SrIr2Zn2B [P4/mmm] | DFT-r2SCAN | shear modulus G: 82.7 GPa | Young's modulus E: 205 GPa | Poisson's ratio: 0.24 | volumetric mass density: 10.2 g/cc | K: 123 GPa | universal anisotropy index (5G_V/GR + KV/KR − 6): 0.72
LaRuH5 [P21/m] | DFT-r2SCAN | real part of the dielectric function at 633 nm: 6.9 | imaginary permittivity ε″ at 633 nm: 4.6
AlNbVO6 [P42nm] | r2SCAN+U | volumetric mass density: 4.87 g/cc
C4H8N6O2 [P21/c] | r2SCAN+rVV10 | electron density-of-states effective mass: 10 m₀ | Nc at room temperature: 8.2e+20 per cm³ | CB1–CB2 separation: 0.00 eV | effective mass of holes: 4.8 m₀ | mh* (DOS): 6.4 m₀ | Nv at room temperature: 4e+20 per cm³
NaCaP3O9 [P-1] | DFT-HSE06 | theoretical direct gap Eg^dir: 7.60 eV | theoretical SOC-corrected band gap: 7.53 eV
Ac2NiMnO6 [C2/m] | r2SCAN+U | formation energy per atom: -2.84 eV atom⁻¹
HfAu5 [C2/m] | DFT-r2SCAN | interband part of Im ε(ω) at a photon energy of 3 eV: 16 | interband part of Im ε(ω) at a photon energy of 5 eV: 7.9
Mg2Ag7Zn2 [Imm2] | DFT-r2SCAN | interband part of Im ε(ω) at a photon energy of 3 eV: 5.1 | interband part of Im ε(ω) at a photon energy of 5 eV: 3.3
SrNb4O6 [P4/mmm] | DFT-r2SCAN | NN Nb–O separation: 2.03 Å | NN Sr–O separation: 2.83 Å
MnSnF4 [C2/c] | r2SCAN+U | formation energy per atom: -2.59 eV atom⁻¹
C2H5N3S2 [P21] | r2SCAN+rVV10 shifted to the HSE06 gap | n(589 nm) at 34° from the a axis: 1.74 | principal refractive index at 589 nm (axis inclined 16° to c): 2.11 | b-axis refractive index at 589 nm: 2.29
EuPtGa [Pnma] | DFT-r2SCAN | NN Pt–Ga separation: 2.65 Å | NN Eu–Pt separation: 3.01 Å
Y5Sn2Ge2 [Cmce] | DFT-r2SCAN | bulk modulus K: 64 GPa
SrCa2LaCu [P4/mmm] | DFT-r2SCAN | width of the photon-energy range with hyperbolic dispersion: 0.00 eV | average imaginary part of the interband relative permittivity (800–2500 nm): 30
Sc2AuZn2 [I4mm] | DFT-r2SCAN | Sc 3d orbital occupancy per atom: 2.1 | centre of gravity of the occupied Sc 3d states with respect to the Fermi energy: -1.85 eV | Au 5d orbital occupancy per atom: 9.6 | centre of gravity of the occupied Au 5d states with respect to the Fermi energy: -5.24 eV | Zn 3d orbital occupancy per atom: 9.9 | centre of gravity of the occupied Zn 3d states with respect to the Fermi energy: -7.44 eV
Li6UTi2N6 [P-31m] | DFT-r2SCAN | total magnetic moment per atom: 0.00 Bohr magnetons per atom
SrNiIr [Imma] | DFT-r2SCAN | size of the spin moment per nickel atom with spin-orbit interaction included: 0.28 μ_B | net spin moment with SOC: 0.31 μB per formula unit
Bi2Sn2Te5 [P-3m1] | DFT-HSE06 | theoretical direct gap Eg^dir: 0.70 eV | theoretical SOC-corrected band gap: 0.00 eV
KNiPS4 [P42/mnm] | r2SCAN+rVV10 | formation energy per atom: -0.71 eV atom⁻¹
C8H4Br3N [P21/c] | r2SCAN+rVV10 | atomic volume: 13.9 Å³ per atom
Y3Ni4Si4 [Immm] | DFT-r2SCAN | mean Bader charge on yttrium atoms: 1.65 e | mean Bader charge on nickel atoms: -0.49 e | mean Bader charge on silicon atoms: -0.75 e
CoRhIr2 [C2/m] | DFT-r2SCAN | total magnetic moment per atom: 0.00 Bohr magnetons per atom
C10H8ClNO [P-1] | r2SCAN+rVV10 | mean Bader charge on carbon atoms: 0.16 e | mean Bader charge on hydrogen atoms: 0.14 e | mean Bader charge on oxygen atoms: -1.18 e | mean Bader charge on nitrogen atoms: -1.32 e | mean Bader charge on chlorine atoms: -0.24 e
Li2CaPaS4 [I-4m2] | DFT-r2SCAN | NN Pa–S separation: 2.68 Å | NN Ca–S separation: 2.77 Å | NN Li–S separation: 2.77 Å
La3AtO7 [Cmcm] | r2SCAN shifted to the HSE06 gap | static refractive index n(0): 2.19 | high-frequency dielectric constant: 4.81 | index of refraction n for 589 nm light: 2.29 | double refraction at long wavelengths: 0.034 | birefringence at a wavelength of 589 nm: 0.014 | reciprocal dispersive power: 16
Hf3Fe2Au [P4/mmm] | DFT-r2SCAN | formation energy per atom: -0.27 eV atom⁻¹
SrZn2Si2 [P21/m] | DFT-r2SCAN | atomic volume: 19.1 Å³ per atom
Ni6GaAl [P4/mmm] | DFT-r2SCAN (remark: metallic, and in good metals electrons carry most of the heat) | B/G ratio: 2.11 | longitudinal sound velocity: 6.26 km/s | transverse speed of sound: 3.38 km/s | Debye-averaged speed of sound: 3.77 km/s | Debye temperature TD: 504 K | glass limit of κ_lat: 1.5 W/(m K)
Ni5B2P [I4/mcm] | DFT-r2SCAN | 400–700 nm absorption cross section per volume of a sphere in water in the small-particle limit: 19 μm²/μm³ | 700–1350 nm absorption cross section per volume of a sphere in water in the small-particle limit: 5.5 μm²/μm³
Y3S4 [I4/mmm] | DFT-r2SCAN | atomic volume: 23.7 Å³ per atom
CaLa2YAs4 [P2/m] | r2SCAN+rVV10 | NN Y–As separation: 2.95 Å | NN Ca–As separation: 3.00 Å | NN La–As separation: 3.03 Å
MnTeO2 [R-3m] | r2SCAN+U | mean Bader basin volume V_Bader of Mn: 9.6 Å^3 | mean Bader basin volume V_Bader of Te: 22.0 Å^3 | mean Bader basin volume V_Bader of O: 13.3 Å^3